First-principles data

Sb₂Te₃ [R3̄m], atomically thin sheet, 2L
functional: revPBE+D3(BJ)
mean electron effective mass: 0.09 electron masses

A15 Ta(001), slab thickness = 8.5 Å
functional: EAM (force field)
surface energy: 1.89 J/m²
expt.: Ta (Im-3m): mean surface energy = 2.5 J/m² (at the melting point)